First-principles data

| formula | case | method | remark | pre-reaction adsorption energy (negative = energetically favorable) [eV] | reaction energy with reactants and products at infinite separation [eV] | reaction energy ΔE at the best site sampled, with reactants and products at infinite separation [eV] | pre-desorption reaction energy E_rxn (vs. separated reactants) [eV] | E_des of the gas-phase product [eV] |
|---|---|---|---|---|---|---|---|---|
| OH-terminated α-cristobalite SiO2(101) with 4.9 OH nm⁻² as single silanols | reaction O-Sn(iPr)(NMe2)2* + NH3 → O-Sn(iPr)(NH2)(NMe2)* + HNMe2 (co-reactant's ligand exchange; following O-H* + Sn(iPr)(NMe2)3 → O-Sn(iPr)(NMe2)2* + HNMe2; the grafted Sn is bonded to one O of the surface), 1.63 nm² surface cell | HSE06-D3(BJ)//r2SCAN+rVV10 | not checked against measurements | -0.67 | 0.16 | -0.11 | -0.33 | 0.49 |